DFT results

[PBEsol+SOC] Li₂IrSi₃ (space group #194): plasma frequency along the a axis = 3.7 eV, plasma frequency ωp along c = 4.5 eV
[DFT (r2SCAN)] Cu₇Ag (space group #123): intraband plasma frequency Ωp = 8.7 eV, ⟨v_F²⟩^(1/2) = 1.12 ×10⁶ m/s, spin-summed Fermi-level DOS = 0.28 per eV per atom, electron–phonon coupling constant λ = 0.14, electron-phonon coupling parameter for transport = 0.14, median phonon energy weighted by α_tr²F(ω)/ω = 17 meV
[PBEsol+SOC] Zr₅SiSb₃ (space group #193): intraband plasma frequency Ωp = 2.4 eV, ⟨v_F²⟩^(1/2) = 0.32 ×10⁶ m/s, spin-summed Fermi-level DOS = 0.42 per eV per atom, electron–phonon coupling constant λ = 0.28, electron-phonon coupling parameter for transport = 0.28, median phonon energy weighted by α_tr²F(ω)/ω = 18 meV
[DFT (r2SCAN)] InSb-IV (space group Cmcm): plasma frequency along the a axis = 7.6 eV, plasma energy ħω_p in the b direction = 7.4 eV, plasma frequency ωp along c = 3.2 eV
[PBEsol+SOC] SrAu2 (space group Imma): plasma frequency along the a axis = 5.0 eV, plasma energy ħω_p in the b direction = 3.9 eV, plasma frequency ωp along c = 4.5 eV
[DFT (r2SCAN)] Sc3PtGa5 (space group P-62m): plasma frequency along the a axis = 2.3 eV, plasma frequency ωp along c = 3.1 eV
[DFT (r2SCAN)] Zr₅Rh₃ (space group #193): intraband plasma frequency Ωp = 2.8 eV, ⟨v_F²⟩^(1/2) = 0.27 ×10⁶ m/s, ħω_ln = 7.8 meV, coupling-weighted RMS phonon energy = 11 meV, Eliashberg function moment 2∫ω α²F(ω) dω = 150 meV², median phonon energy weighted by α²F(ω)/ω = 7.2 meV
[DFT (r2SCAN)] Sr₂ScPd₇P₃ (space group #119): intraband plasma frequency Ωp = 3.1 eV, ⟨v_F²⟩^(1/2) = 0.43 ×10⁶ m/s, ħω_ln = 15 meV, coupling-weighted RMS phonon energy = 20 meV, Eliashberg function moment 2∫ω α²F(ω) dω = 120 meV², median phonon energy weighted by α²F(ω)/ω = 14 meV